compound & system & functional & remark & binding energy (positive if bound) relative to 2 separate atoms of interstitial H 7.9 Å into the Si (Fermi level at mid-gap of Si) [eV] \\
\hline
Si vacancy with added 2 H near the interface of HfO$_{2}$ on Si(001) & distance from interface 1 3.1 Å, within Si, upper (001) face adjoining HfO$_{2}$ & HSE06 & one site in one model; includes a wider rearrangement of the stack; its rebonding leaves an atom further out short of a bond; not checked against measurements & 3.70 \\